Compound; Space group; Theory; Remark; ΔH_mix relative to Sr₂IrCd₂ (C2/m) and Sr₂IrIn₂ (C2/m) [meV atom⁻¹]
Sr₄Ir₂Cd₃In; Cm; r2SCAN+SOC; doubtful: it includes the strain energy of another functional's geometry; -4.072
Sr₂IrCdIn; Cm; r2SCAN+SOC; doubtful: it includes the strain energy of another functional's geometry; 5.580